HISS predicts that tetragonal AlCu₂Co₂ [I4/mmm] (remark: doubtful: the run may have ended in a false, metastable or unconverged electronic or spin state) has a magnetization M of 0.69 μB/atom. PBEsol gives orthorhombic IrCoNb₂ [Pmn2₁] (remark: doubtful: the cell and its end members may not have kept one structure) an E_mix (ref. NbCo and NbIr, both Pnma) of 21.87 meV atom⁻¹. SOGGA gives the tetragonal CuPt₂W (110) surface [P4/mmm] (5.9 Å film) (remark: doubtful: it includes the strain energy of another functional's geometry) a surface energy γ of 2.90 J/m^2. MACE-MPA-0 (machine-learned potential) predicts that the rhombohedral Rh₂V₃Ta₃ (101̄0) surface [R32] (10.0 Å film) has a surface energy γ of 2.50 J/m^2. HSE06 gives the monoclinic Rb₂TeO₂F₄ (110) surface [C2/m] (20.7 Å film) an E_vac − E_CBM of 1.71 eV. LAK gives a neutral Hg antisite on the S site (HgS) (site 1 of 4) in triclinic Zn₅HgS₄Se₂ [P1] (24-atom cell, from the pure elements) (remark: doubtful: it includes the strain energy of another functional's geometry) an energy of formation of 5.40 eV. r²SCAN predicts that the trigonal Co₇Ti₅ (101̄0) surface [P3̄m1] (4.1 Å film) (remark: doubtful) has a surface energy γ of 2.49 J/m^2. r²SCAN predicts that the (010) surface of Al2B2N3As [Cm] (4.0 Å film) has an avg. NN distance rNN of 1.619 Å and a separation of the closest pair of atoms of 1.424 Å. rMS-RPBEl predicts that Na substituting for V in AlB2-type VB2 [P6/mmm] (1 in 8) (remark: doubtful: it includes the strain energy of another functional's geometry) has a substitution energy E_sub of 3.77 eV. mBEEF predicts that Cr3Si [Pm-3n] has a D(E) averaged from about 0.4 eV below to about 0.4 eV above EF of 0.640 states/eV per atom. HSE06 gives the monoclinic YO₂ (010) surface [C2/m] (7.4 Å film) a computed smallest valence-to-conduction band gap at the same k-point of 3.958 eV. r²SCAN predicts that the tetragonal NbCs₂SeCl₅ (100) surface [I4mm] (3.6 Å film) has a valence band maximum below the vacuum level of 6.38 eV.